HSE06 ΔSCF on r²SCAN+rVV10 geometries gives a surface Al atom (bonded to 4 O and F; 6.3 Å below the adsorbate-free surface's top heavy atom) beside reacted AlMe3 (split into C2H6Al (on F) and CH3 (on Al)) on amorphous Al₂O₃ bearing 7.2 fluorine atoms per square nanometer (surface concentration Γ = 0.90 nm⁻²) (remark: its lab check passed, but had no case like this; one small patch, and a learned potential made the glass; the surface is metastable, as it has a lower form; other products may be lower) a XPS chemical shift of Al 2p3/2 from the substrate component of -0.45 eV.
PBEsol ΔSCF on r²SCAN+rVV10 geometries predicts that a surface Al atom (bonded to 6 Ru and 2 Al, and to F of the adsorbate; 0.1 Å above the adsorbate-free surface's top heavy atom; one of 2 alike) beside reacted XeF2 (split into Xe (on Ru), F (on Al) and F (on Al and Ru)) on bare RuAl(110) (coverage 1.00 per nm²) (remark: its lab check passed, but had no case like this; other products may be lower) has a XPS chemical shift of Al 2p3/2 from the substrate component of 0.62 eV.
PBEsol ΔSCF on r²SCAN+rVV10 geometries predicts that a surface Al atom (bonded to 3 N, and to Cl of the adsorbate; level with the adsorbate-free surface's top heavy atom; Al-N 1.79 to 1.90 Å, Al-adsorbate Cl 2.32 Å; one of 2 alike) beside intact adsorbed TiCl4 on clean AlN(101̄0) slab (surface concentration Γ = 1.08 nm⁻²) (remark: its lab check passed, but had no case like this; partly dissociated, with a bond stretched by over 18%) has a XPS chemical shift of Al 2p3/2 from the substrate component of 0.43 eV.
PBEsol ΔSCF on r²SCAN+rVV10 geometries gives an Al atom (in CH3Al; bonded to C, and to 2 O of the surface) of the adsorbed product of the step AlMe2* → AlMe* + Me* (earlier: AlMe3 monomer dissociates at its bond to Me) on bare amorphous InGaZnO₄ substrate (surface concentration Γ = 0.86 nm⁻²) (remark: not checked against measurements; one small patch, and a learned potential made the glass; the product may have lower forms) an Al 2p3/2 core-level shift vs. Al bonded to 3 C in gas-phase Al(CH3)3 of 0.09 eV.
RPBE ΔSCF on r²SCAN+rVV10 geometries gives a surface Al atom (bonded to 6 Ni and 3 Al, and to Cl of the adsorbate; 0.1 Å above the adsorbate-free surface's top heavy atom; one of 4 alike) beside intact adsorbed TiCl4 on clean NiAl(110) slab (surface concentration Γ = 1.08 nm⁻²) (remark: its lab check passed, but had no case like this) a XPS chemical shift of Al 2p3/2 from the substrate component of 0.39 eV.
r²SCAN ΔSCF on r²SCAN+rVV10 geometries gives an Al atom (bonded to 4 C) of intact adsorbed Al2Me6 on SiO₂(101) (α-cristobalite, single SiOH: 4.9 nm⁻²) (surface concentration Γ = 0.61 nm⁻²) (remark: not checked against measurements; partly dissociated, with a bond stretched by over 18%) a core-level Al 2p3/2 binding-energy shift (relative to Al bonded to 4 C in gaseous Al2Me6) of -0.86 eV, an initial-state part of the Al 2p3/2 shift (relative to Al bonded to 4 C in gaseous Al2Me6) of -0.26 eV and a final-state (screening) part of the Al 2p3/2 shift (relative to Al bonded to 4 C in gaseous Al2Me6) of -0.60 eV.
RPBE ΔSCF on r²SCAN+rVV10 geometries gives an Al atom (bonded to 3 C, and to 3 Mo of the surface) of intact adsorbed AlEt3 on bare Mo(110) (coverage 0.89 per nm²) (remark: not checked against measurements; at best metastable, as a reacted form is lower) a core-level Al 2p3/2 binding-energy shift (relative to Al bonded to 3 C in gaseous AlEt3, after adding the adsorbate-free surface's work function) of -2.36 eV.
PBEsol ΔSCF on r²SCAN+rVV10 geometries predicts that an Al atom (bonded to 2 C and Cl, and to 2 Ni of the surface) of intact adsorbed AlMe2Cl on clean (010) face of orthorhombic NiSi (Pnma, shortest axis b) (surface concentration Γ = 0.89 nm⁻²) (remark: not checked against measurements; the thin slab distorts; the surface is metastable, as it has a lower form; at best metastable, as a reacted form is lower) has an Al 2p3/2 binding energy shift relative to Al bonded to 2 C and Cl in gas-phase AlMe2Cl, with the work function of the adsorbate-free surface added of -2.48 eV.
r²SCAN ΔSCF on r²SCAN+rVV10 geometries gives an Al atom (bonded to 3 N, and to 3 Ru of the surface) of intact adsorbed Al(NMe2)3 on bare Ru(0001) surface (surface concentration Γ = 0.99 nm⁻²) (remark: not checked against measurements) a core-level Al 2p3/2 binding-energy shift (relative to Al bonded to 3 N in gaseous Al(NMe2)3, after adding the adsorbate-free surface's work function) of -0.26 eV, an initial-state part of the Al 2p3/2 shift (relative to Al bonded to 3 N in gaseous Al(NMe2)3, after adding the adsorbate-free surface's work function) of 2.21 eV and a final-state (screening) part of the Al 2p3/2 shift (relative to Al bonded to 3 N in gaseous Al(NMe2)3, after adding the adsorbate-free surface's work function) of -2.47 eV.
HSE06 ΔSCF on r²SCAN+rVV10 geometries gives an Al atom (bonded to 3 Br) of gaseous aluminium tribromide (AlBr3) (isolated-molecule calculation) (remark: its lab check passed, but lacked some of these elements) an Al 2p3/2 binding energy shift relative to Al bonded to 3 Cl in gas-phase AlCl₃ of -0.36 eV.
PBEsol ΔSCF on r²SCAN+rVV10 geometries predicts that an Al atom (bonded to 3 O) of gaseous trimethoxoaluminium (Al(OMe)3) (isolated-molecule calculation) (remark: its lab check passed, but lacked some of these elements) has an Al 2p3/2 binding energy shift relative to Al bonded to 3 Cl in gas-phase AlCl₃ of -2.29 eV.
r²SCAN ΔSCF on r²SCAN+rVV10 geometries predicts that an Al atom (bonded to 3 Cl, and to N of the surface) of intact adsorbed AlCl3 on amorphous Si₃N₄ (NH₂: 4.3 nm⁻², NH: 4.3 nm⁻²) (surface concentration Γ = 0.86 nm⁻²) (remark: not checked against measurements; one small patch, and a learned potential made the glass; the surface is metastable, as it has a lower form) has an Al 2p3/2 binding energy shift relative to Al bonded to 3 Cl in gas-phase AlCl₃ of -3.84 eV, an Al 2p3/2 XPS shift due to initial-state effects, relative to Al with 3 bonded Cl neighbors in AlCl₃ vapor of -2.59 eV and a final-state relaxation contribution to the Al 2p3/2 chemical shift from aluminum bonded to 3 chlorine atoms in the free AlCl₃ molecule of -1.25 eV.
HSE06 ΔSCF on r²SCAN+rVV10 geometries predicts that an Al atom (in AlCl2; bonded to 2 Cl, and to Si of the surface) of reacted AlMeCl2 (split into AlCl2 (on Si) and CH3 (on Si)) on bare Si(100) slab with p(2×2) dimer buckling (surface concentration Γ = 0.85 nm⁻²) (remark: not checked against measurements; other products may be lower) has a core-level Al 2p3/2 binding-energy shift (relative to Al bonded to C and 2 Cl in gaseous AlMeCl2) of -1.75 eV.
r²SCAN ΔSCF on r²SCAN+rVV10 geometries gives an Al atom (bonded to 3 N) of gaseous tris(diethylamido)aluminium (Al(NEt2)3) (isolated-molecule calculation) (remark: its lab check passed, but lacked some of these elements) an Al 2p3/2 binding energy shift relative to Al bonded to 3 Cl in gas-phase AlCl₃ of -4.15 eV, an Al 2p3/2 XPS shift due to initial-state effects, relative to Al with 3 bonded Cl neighbors in AlCl₃ vapor of -3.67 eV and a final-state relaxation contribution to the Al 2p3/2 chemical shift from aluminum bonded to 3 chlorine atoms in the free AlCl₃ molecule of -0.48 eV.